Calculated properties

Formula	Space group	Case	Theory	Remark	Result
triclinic In2 S1 Se3 Zn1	#1	-	r2SCAN+rVV10 and r2SCAN	signs depend on the cell's orientation	piezoelectric stress coefficient e31 0.03 C/m²; piezoelectric stress coefficient e32 -0.05 C/m²; piezoelectric stress coefficient e33 -0.02 C/m²; piezoelectric stress coefficient e34 0.01 C/m²; piezoelectric stress coefficient e35 0.01 C/m²; piezoelectric stress coefficient e36 0.27 C/m²
orthorhombic Se2 Sr1 Te1	#31	-	r2SCAN+rVV10 and r2SCAN	-	average LO phonon energy 17 meV
orthorhombic Al1 Li1 Se2	#33	absolute temperature 600 K	r²SCAN	-	grain-interior phonon thermal conductivity parallel to a at 100 nm grain size 2.5 W/(m·K); κL ∥ b (within one 100 nm grain) 2.2 W/(m·K); c-axis lattice thermal conductivity of a single 100 nm grain 2.6 W/(m·K)
Ce3CdAlS7	P63	at 600 K	r²SCAN	-	lattice contribution to the thermal conductivity parallel to a 0.73 W/(m·K); LTC along the b-axis 0.73 W/(m·K); phonon thermal conductivity parallel to c 0.92 W/(m·K)